Simulation summary

AlRhCo2 (Pmmm), Ag_Rh, x_Ag = 12.5% by GGA-PBEsol -> lattice parameter a 2.631 Å, length of lattice vector b 3.561 Å, unit-cell parameter c 5.101 Å, mean dopant–neighbour distance over the 12 closest atoms 2.614 Å, ΔV_atom/V_atom 0.827 %
monteponite (cadmium(II) oxide), Hg_Cd, 1-in-16 replacement by r²SCAN -> lattice parameter a 4.735 Å, mean dopant–neighbour distance over the 6 closest atoms 2.418 Å, ΔV_atom/V_atom 0.651 %
Y2HfSiO7 (Cm) by GGA-PBEsol -> lattice parameter a 6.781 Å, length of lattice vector b 9.188 Å, unit-cell parameter c 5.177 Å
HfTiGeSi3 (C2) by GGA-PBEsol -> lattice parameter a 4.933 Å, length of lattice vector b 8.436 Å, unit-cell parameter c 5.029 Å, crystal density 6.978 g/cm³, average nearest-neighbor distance 2.599 Å, conventional unit-cell parameter β 119.4 degrees
ZrSnSSe3 (P3m1), Sb_Sn, 1-in-4 replacement by r2SCAN+D3(BJ) -> lattice parameter a 3.776 Å, unit-cell parameter c 12.30 Å, mean dopant–neighbour distance over the 6 closest atoms 2.741 Å, ΔV_atom/V_atom 0.360 %
Ga3Te2Se, Bi_Te (site 4 of 4) in a sheet, 1-in-12 replacement by GGA-PBEsol -> lattice parameter a 3.900 Å, length of lattice vector b 23.15 Å, thickness excluding van der Waals radii 5.539 Å, mean dopant–neighbour distance over the 3 closest atoms 2.760 Å, relative change in area per atom -1.028 %
TaRuCo2 (P4/mmm) by r²SCAN -> lattice parameter a 3.709 Å, unit-cell parameter c 3.696 Å
W3GaN (Pm-3m), S substituting for N, 25% S by GGA-PBEsol -> lattice parameter a 4.162 Å, mean dopant–neighbour distance over the 6 closest atoms 2.219 Å, ΔV_atom/V_atom 5.881 %